crystal & space group & system & method & remark & highest zone-center phonon [cm⁻¹] \\
\hline
C3Ca3Se & Cmmm, orthorhombic & +1.5% strain applied along the [010] axis & PET-MAD-S 1.6+D3(BJ) (machine-learned potential) & without LO-TO splitting & 1672 \\